Calculated properties

At the SevenNet-l3i5 (machine-learned potential) level, V4Al3 (space group I4/mmm) shows an elastic constant C44 of 43.81 GPa, a Poisson's ratio νH in the Hill approximation of 0.361, an isotropic aggregate VP of 6.041 km/s, a transverse wave speed cT in a polycrystalline solid of 2.815 km/s and a ΘD (elastic) of 389.1 K.

At the GGA-PBEsol level, MgHgZn2Te4 (space group I-4) shows an elastic constant C44 of 23.61 GPa, a Poisson's ratio νH in the Hill approximation of 0.327, an isotropic aggregate VP of 3.391 km/s, a transverse wave speed cT in a polycrystalline solid of 1.721 km/s and a ΘD (elastic) of 183.3 K.

According to PET-MAD-S 1.6 (machine-learned potential), Ta4CN3 (space group P-6m2) has an elastic constant C44 of 175.2 GPa, a Poisson's ratio νH in the Hill approximation of 0.198, an isotropic aggregate VP of 6.118 km/s, a transverse wave speed cT in a polycrystalline solid of 3.756 km/s and a ΘD (elastic) of 555.5 K.

At the PET-OMAD-S (machine-learned potential) level, Sr5Nb4O15 (space group P-3m1) shows an elastic constant C44 of 32.99 GPa, a Poisson's ratio νH in the Hill approximation of 0.317, an isotropic aggregate VP of 5.912 km/s, a transverse wave speed cT in a polycrystalline solid of 3.058 km/s and a ΘD (elastic) of 431.8 K.

At the Stillinger-Weber (force field) level, CdZn2SSe2 (space group I-4m2) shows an elastic constant C44 of 41.63 GPa, a Poisson's ratio νH in the Hill approximation of 0.293, an isotropic aggregate VP of 4.768 km/s, a transverse wave speed cT in a polycrystalline solid of 2.580 km/s and a ΘD (elastic) of 299.7 K.

At the EAM (force field) level, Co2Ni7 (space group P-31m) shows an elastic constant C44 of 69.60 GPa, a Poisson's ratio νH in the Hill approximation of 0.305, an isotropic aggregate VP of 5.668 km/s, a transverse wave speed cT in a polycrystalline solid of 3.000 km/s and a ΘD (elastic) of 449.5 K.

At the PET-OMat-S (machine-learned potential) level, WRu2Al (space group P4/mmm) shows an elastic constant C44 of 149.3 GPa, a Poisson's ratio νH in the Hill approximation of 0.299, an isotropic aggregate VP of 5.804 km/s, a transverse wave speed cT in a polycrystalline solid of 3.110 km/s and a ΘD (elastic) of 426.5 K.

According to PET-OMat-S (machine-learned potential), VRhNi2 (space group P4/mmm) has an elastic constant C44 of 147.9 GPa, a Poisson's ratio νH in the Hill approximation of 0.281, an isotropic aggregate VP of 6.222 km/s, a transverse wave speed cT in a polycrystalline solid of 3.433 km/s and a ΘD (elastic) of 496.3 K.

According to PET-MAD-S 1.6 (machine-learned potential), Cs2GeF2Cl4 (space group I4/mmm) has an elastic constant C44 of 6.34 GPa, a Poisson's ratio νH in the Hill approximation of 0.279, an isotropic aggregate VP of 2.473 km/s, a transverse wave speed cT in a polycrystalline solid of 1.370 km/s and a ΘD (elastic) of 149.2 K.

According to PET-OMAD-S (machine-learned potential), IrCu3Al6 (space group P3m1) has an elastic constant C44 of 58.92 GPa, a Poisson's ratio νH in the Hill approximation of 0.266, an isotropic aggregate VP of 5.768 km/s, a transverse wave speed cT in a polycrystalline solid of 3.256 km/s and a ΘD (elastic) of 438.8 K.

At the MACE-MPA-0 (machine-learned potential) level, Sc3CoAl3Sn2 (space group P-62m) shows an elastic constant C44 of 66.36 GPa, a Poisson's ratio νH in the Hill approximation of 0.253, an isotropic aggregate VP of 5.401 km/s, a transverse wave speed cT in a polycrystalline solid of 3.104 km/s and a ΘD (elastic) of 383.8 K.

According to SevenNet-0 (machine-learned potential), Hf4SnGe (space group P4/mcc) has an elastic constant C44 of 45.75 GPa, a Poisson's ratio νH in the Hill approximation of 0.363, an isotropic aggregate VP of 3.694 km/s, a transverse wave speed cT in a polycrystalline solid of 1.712 km/s and a ΘD (elastic) of 207.8 K.